DFT (r2SCAN) gives the (100) surface of Sr2AlGeAs (space group P2_1/m) (14.6-Å-thick slab) a surface energy of 0.38 J/m².